Calculated properties

At the PET-OMat-S (machine-learned potential) level, hcp Mg (P63/mmc) (+2% biaxial strain in the (0001) plane) shows a frequency of the lowest Γ-point optical mode (negative values denote imaginary frequencies) of 133.1 cm-1.

According to PET-OMAD-S (machine-learned potential), ordered CsSrP0.5As0.5 (P4mm, tetragonal) has a frequency of the lowest Γ-point optical mode (negative values denote imaginary frequencies) of 30.01 cm-1.

According to MACE-MPA-0 (machine-learned potential), Co2Ta3 (I4/mmm, tetragonal) has a frequency of the lowest Γ-point optical mode (negative values denote imaginary frequencies) of 79.91 cm-1.

At the PET-OMat-S (machine-learned potential) level, ordered BiSbSe1.5Te1.5 (Imm2, orthorhombic) shows a frequency of the lowest Γ-point optical mode (negative values denote imaginary frequencies) of -39.29 cm-1.

At the PET-OMat-S (machine-learned potential) level, Al6FeZn2 (P-62m, hexagonal) shows a frequency of the lowest Γ-point optical mode (negative values denote imaginary frequencies) of 77.30 cm-1.

At the PET-OMAD-S (machine-learned potential) level, Pt7Zr (Fm-3m, cubic) shows a frequency of the lowest Γ-point optical mode (negative values denote imaginary frequencies) of 83.46 cm-1.

According to PET-OMat-S (machine-learned potential), AuBiIn2Sn (P3m1, trigonal) has a frequency of the lowest Γ-point optical mode (negative values denote imaginary frequencies) of 46.59 cm-1.

At the PET-MAD-S 1.6+D3(BJ) (machine-learned potential) level, AsCl3 (R-3) (at 6 GPa) shows a frequency of the lowest Γ-point optical mode (negative values denote imaginary frequencies) of 91.26 cm-1.